First-principles data

Crystal; Symmetry; System; Functional; Remark; Maximum local spin moment [Bohr magnetons]
K2PuCl6; C2/m; (001) surface, 12.0 Å film; GGA-PBEsol; -; 3.935
TaNbO5; Cc; neutral O vacancy (site 5 of 5), 28-atom cell; r²SCAN; -; 0.404
TlMnSbI6; #149; (11-20)-oriented surface, 11.3-Å-thick slab; HISS; -; 4.704
Ca2LaRuO6; #7; -; GGA-PBEsol; not the ground state; 1.649
Ta2MoVS8; #25; -; HSEsol; -; 1.461
VOF; Pnma; (100) surface, 10.5 Å film; HISS; -; 1.722
NpAl4; #74; (100)-oriented surface, 8.8-Å-thick slab; SOGGA; not the ground state; 3.895
CuSO4; P-42c; (101) surface, 11.8 Å film; HSE; -; 0.812
GeBrAt; #156; neutral astatine vacancy (VAt), 27-atom simulation cell; HLE17; -; 0.118
Cu2Ge3O8; #12; (100)-oriented surface, 4.8-Å-thick slab; HSE; not the ground state; 0.744
MnFe3Co; Imm2; -; HSEsol; doubtful: the result may owe much to the strain of another method's geometry; 3.497
Cs2LiPO4; Cmc21; neutral H interstitial, 32-atom cell; r²SCAN; doubtful: the cell's symmetry or starting geometry may have kept it from a lower structure; 0.065
Na2SrCoO4; #82; (100)-oriented surface, 8.5-Å-thick slab; HSE; -; 2.248
corundum-type V2O3; R-3c; Mg substituting for V, 1 in 16; HSE; -; 1.900
KCrOsO6; P312; -; r²SCAN; not the ground state; 2.110
MnFe2F8; #121; (110)-oriented surface, 10.0-Å-thick slab; GGA-PBEsol; "not the ground state; doubtful: the result may have an error that comes from the set-up or the analysis"; 4.323